Simulation summary

With HSE06, we obtain for O vacancy near the amorphous ZrO₂/amorphous SiO₂ interface (5.7 Å into the amorphous ZrO2 from interface 2, at a site bonded to 3 Zr) (remark: one site in one model; a lower structure may be missing; this method missed its lab check; includes rebonding) a vertical defect level above the valence band edge of amorphous ZrO₂, charge state +2 to +1 of 5.11 eV, a Franck-Condon relaxation energy in charge state +1 after the vertical transition from +2 of 1.71 eV, a vertical defect level above the valence band edge of amorphous ZrO₂, charge state +1 to +2 of 1.77 eV, a Franck-Condon relaxation energy in charge state +2 after the vertical transition from +1 of 1.63 eV and a mass-weighted displacement ΔQ between charge states +2 and +1 of 18.0 amu^½ Å.